We ran r²SCAN on Hf2Ti3S2 (C2/m) and found that its volume is 17 Å³/atom.